reaction Rh(EtCp)(CO)2* → Rh(EtCp)(CO)* + CO* on Rh(111) precovered with 1.3 (EtCp) per nm², 1.57 nm² cell / rev-vdW-DF2 (remark: this method missed its lab check on clean surfaces' barriers) / transition-state energy relative to the adsorbed reactant: 0.07 eV / E<sub>TS</sub> − E(gas-phase reactant): -3.37 eV